Relaxed structures from a DFT study of the reaction Ge2H6(g) → GeH3* + GeH3* (dissociative adsorption; the two halves go to facing atoms of two dimer rows) at whichever two nearby dimer atoms give the lowest path (bare Si and bare Si) on clean Ge(001)-2×1, with its top layer of Si

They can include metastable forms and reference structures, such as a clean host or a free molecule. Learned potentials proposed many of the starting structures, and made any amorphous part.

A slab (Ge98H38Si16), relaxed in r2SCAN+rVV10 with the first 64 atoms held:
152
Lattice="16.001 0 0 0 16.001 0 0 0 27.5" pbc="T T F"
H 2 0.829 6
H 6 0.829 6
H 10.001 0.829 6
H 14.001 0.829 6
H 2 3.171 6
H 6 3.171 6
H 10.001 3.171 6
H 14.001 3.171 6
H 2 4.829 6
H 6 4.829 6
H 10.001 4.829 6
H 14.001 4.829 6
H 2 7.171 6
H 6 7.171 6
H 10.001 7.171 6
H 14.001 7.171 6
H 2 8.83 6
H 6 8.83 6
H 10.001 8.83 6
H 14.001 8.83 6
H 2 11.172 6
H 6 11.172 6
H 10.001 11.172 6
H 14.001 11.172 6
H 2 12.83 6
H 6 12.83 6
H 10.001 12.83 6
H 14.001 12.83 6
H 2 15.172 6
H 6 15.172 6
H 10.001 15.172 6
H 14.001 15.172 6
Ge 2 2 7
Ge 6 2 7
Ge 10.001 2 7
Ge 14.001 2 7
Ge 2 6 7
Ge 6 6 7
Ge 10.001 6 7
Ge 14.001 6 7
Ge 2 10.001 7
Ge 6 10.001 7
Ge 10.001 10.001 7
Ge 14.001 10.001 7
Ge 2 14.001 7
Ge 6 14.001 7
Ge 10.001 14.001 7
Ge 14.001 14.001 7
Ge 0 2 8.414
Ge 4 2 8.414
Ge 8.001 2 8.414
Ge 12.001 2 8.414
Ge 0 6 8.414
Ge 4 6 8.414
Ge 8.001 6 8.414
Ge 12.001 6 8.414
Ge 0 10.001 8.414
Ge 4 10.001 8.414
Ge 8.001 10.001 8.414
Ge 12.001 10.001 8.414
Ge 0 14.001 8.414
Ge 4 14.001 8.414
Ge 8.001 14.001 8.414
Ge 12.001 14.001 8.414
Ge 4.03 -0.001 9.826
Ge 12.024 0 9.829
Ge 15.946 0 9.826
Ge 4.054 4.001 9.824
Ge 7.972 4.003 9.822
Ge 12.05 4.002 9.824
Ge 15.97 4.004 9.824
Ge 4.019 8.002 9.831
Ge 7.936 8.003 9.821
Ge 12.023 7.998 9.826
Ge 15.933 8.002 9.821
Ge 4.056 12 9.82
Ge 7.972 11.997 9.817
Ge 12.057 12 9.816
Ge 15.97 11.998 9.821
Ge 7.956 15.999 9.83
Ge 1.984 0.001 11.135
Ge 2.014 4.008 11.128
Ge 10.012 4 11.131
Ge 1.962 8.005 11.13
Ge 9.972 7.993 11.122
Ge 2.016 11.997 11.121
Ge 10.018 11.989 11.111
Ge 9.989 15.988 11.156
Ge 6.02 4.005 11.349
Ge 14.015 4.005 11.348
Ge 6.019 11.999 11.342
Ge 14.018 11.997 11.344
Ge 13.987 15.998 11.35
Ge 5.98 8.006 11.355
Ge 13.978 8.004 11.353
Ge 5.995 15.997 11.35
Ge 2.061 2.008 12.501
Ge 10.056 2.004 12.509
Ge 2.006 6.008 12.502
Ge 10.006 6.001 12.501
Ge 2.009 10.005 12.503
Ge 10.021 9.991 12.473
Ge 2.061 13.991 12.495
Ge 10.066 13.969 12.499
Ge 5.974 2.002 12.821
Ge 13.963 2.004 12.82
Ge 6.016 6.005 12.829
Ge 14.007 6.004 12.83
Ge 6.02 10.009 12.83
Ge 13.995 10.003 12.83
Ge 5.978 13.993 12.825
Ge 13.952 13.994 12.821
Ge 0.096 2.026 14.109
Ge 8.101 2.018 14.123
Ge 3.892 5.908 14.134
Ge 11.883 5.918 14.137
Ge 0.125 9.889 14.145
Ge 8.178 9.911 14.088
Ge 3.895 10.106 14.139
Ge 11.876 10.135 14.138
Ge 0.093 13.985 14.101
Ge 8.131 13.958 14.089
Ge 3.865 2.017 14.168
Ge 11.858 2.021 14.176
Ge 0.13 6.124 14.151
Ge 8.135 6.134 14.153
Ge 11.849 13.936 14.179
Ge 3.861 13.988 14.164
Si 1.175 0.004 14.787
Si 1.123 4.058 14.835
Si 9.113 4.061 14.845
Si 2.974 8.007 14.849
Si 10.97 8.028 14.834
Si 1.111 11.954 14.838
Si 9.163 15.99 14.82
Si 9.079 11.947 15.031
Si 11.355 15.984 15.437
Si 3.358 0.002 15.471
Si 3.329 3.987 15.538
Si 11.318 3.995 15.535
Si 3.32 12.026 15.549
Si 0.752 8.008 15.578
Si 8.749 8.04 15.556
Si 11.392 12.01 15.661
H 5.929 14.625 16.402
H 6.221 10.891 16.527
H 8.456 11.949 16.668
Ge 7.039 11.783 17.445
Ge 6.27 14.038 17.762
H 7.411 14.817 18.403
H 7.497 11.03 18.689
H 5.049 14.013 18.665
